Compound & Space group & Case & Method & Remark & Highest optical phonon frequency at Γ [cm^-1] \\
\hline
stibnite (Sb2S3) & Pnma & - & PET-OMat-S+D3(BJ) (machine-learned potential) & without LO-TO splitting & 324 \\
SnSrO$_3$ & Imma & [001]–[100] shear strain: +6.75% & GGA-PBEsol & without LO-TO splitting & 735 \\
TiGeSi$_2$O$_8$ & Immm & (001) biaxial strain, ε = -1.6% & r²SCAN & without LO-TO splitting & 935 \\
BeHg2Te3 & P3m1 & - & r²SCAN & without LO-TO splitting & 458 \\